Simulation summary

## aqueous species Co(C₆H₅N₃)(OH)(H₂O)₄²⁺, octahedral, singlet, ligand bound by 1 ring N, protonated at ring N; ligand, in any protonation state: benzotriazole
ωB97M-V/SMD//B3LYP-D4 with no outer waters results
net atomic charge of cobalt from intrinsic atomic orbitals: 1.45 e
intrinsic atomic orbital charge on the benzotriazole ligand: 0.31 e
⟨q_IAO⟩ of the H₂O ligands: 0.19 e
intrinsic atomic orbital (IAO) charge of the hydroxo ligand: -0.53 e
most positive IAO partial charge among the hydrogen atoms: 0.450 e

## aqueous species Co(NH₂OH)₃(H₂O)₃²⁺, octahedral, quartet, ligand bound by 1 O on N and 2 amine N, protonated at O on N ×2 and amine N; ligand, in any protonation state: hydroxylamine
ωB97M-V/SMD//B3LYP-D4 with no outer waters results
net atomic charge of cobalt from intrinsic atomic orbitals: 1.38 e
average IAO charge per NH₂OH ligand: 0.12 e
⟨q_IAO⟩ of the H₂O ligands: 0.09 e
most positive IAO partial charge among the hydrogen atoms: 0.437 e
Co spin population: 2.76